DFT results

Ge1 Mo2 O7 (space group P2_1/c) by r2SCAN+rVV10 → ΔHf -2.03 eV atom⁻¹